Computed values

beta-Si3N4 (P63/m), Mn on Si's site, charge -1, spin 2, about Cs symmetry, nucleus: N with 2 Si at 1.67 Å and 1 Mn at 1.93 Å, 1.93 Å from the atom with the most spin, mean of 2 alike
functional: HSE06
isotropic hyperfine parameter A_iso of ¹⁴N: 2.24 MHz
b(¹⁴N) in A∥ = a + 2b: 0.78 MHz
¹⁴N nuclear quadrupole coupling constant: 1.08 MHz
electric field gradient asymmetry parameter: 0.53
Voronoi atomic spin population ρ: 0.076 electrons
s-orbital spin population in the atom's PAW sphere: 0.003 electrons